* Sn3MgO4 in Amm2: LDA computed band gap 0.79 eV
* Co$_5$V in Cmmm, #65: r²SCAN (remark: doubtful) computed band gap 0.00 eV